[DFT-r2SCAN] cubic ammonium hexachloroplatinate(IV) [Fm-3m]: r2SCAN gap without SOC = 1.92 eV
[DFT-r2SCAN] BaAc2BeS5 [I4/mcm]: r2SCAN gap without SOC = 2.68 eV